First-principles data

With DFT-r2SCAN, we obtain for hcp Co (P63/mmc) a magnetization M of 1.8 μB per atom. As measured, it has a saturation moment per atom of 1.715 μB (extrapolated to 0 K).
With DFT-PBEsol, we obtain for a Zn dopant on an Al site (Zn_Al) in orthorhombic ordered In0.25Ga0.25Al0.5P0.25As0.75 (Amm2) (1 of 8 replaced) a lattice parameter a of 4.020 Å, a lattice parameter b of 8.118 Å, a lattice constant c of 11.44 Å, a mean distance between the dopant and its 4 nearest neighbours of 2.421 Å and a relative change in volume per atom of -0.393 %.
With DFT-PBE, we obtain for the rhombohedral TaGe2Sb(11-20) surface (R3m) (slab thickness = 3.7 Å) a conduction band minimum below the vacuum level of 4.3 eV.
Calculations on an isolated sheet of monoclinic InGaNSb (Cm) (layer number N = 1) with rVV10 (remark: doubtful) yield a mean density of states in a window of roughly ±0.2 eV centred on E_F of 0.211 states/eV per atom.
With DFT-r2SCAN, we obtain for the hexagonal MoN(11-20) surface (P63/mmc) (slab thickness = 5.6 Å) an E_vac − E_F of 4.2 eV. In the lab, MoN (phase not stated) shows a work function of 5.33 eV (capacitor top electrode material).
With DFT-PBEsol, we obtain for the (311) surface of CoCu2 (Fm-3m) (6.6 Å film) a theoretical VBM–CBM gap of 0.0 eV.
Calculations on the rhombohedral Si2CGe(11-20) surface (R3m) (slab thickness = 8.5 Å) with DFT-r2SCAN (remark: doubtful: it includes the strain energy of another functional's geometry) yield a γ_surf of 0.5 J m⁻².
With PBE+D3(BJ), we obtain for a neutral Hf interstitial (Hf_i) in trigonal Hf3S5Se (P3m1) (vs. pure elements, 36 atoms/cell) (remark: doubtful) an E_f of -1.5 eV.
With DFT (LDA), we obtain for the rhombohedral BaSrCuO2Br(11-20) surface (R3m) (slab thickness = 4.1 Å) a theoretical VBM–CBM gap of 1.6 eV.
With HSE06@PBE, we obtain for an isolated sheet of orthorhombic ordered W0.5Mo0.5Te2 (Pmma) (number of layers: 2) a conduction band minimum below the vacuum level of 3.4 eV.
Calculations on GeCSi10 (P1) with DFT-PBE yield a theoretical energy gap between occupied and unoccupied states of 0.055 eV.
Calculations on L12 Pd3Fe (Pm-3m) with DFT-PBEsol yield a lattice parameter a of 3.825 Å, a density of 11.13 g/cm^3, a ⟨d_NN⟩ of 2.705 Å and a minimum interatomic distance of 2.705 Å. Measurements on Pd3Fe (Pm-3m) find a = 3.854 Å (AuCu3 type, 296 K, partially ordered, 12% Pd on Fe sites, X-ray powder diffraction).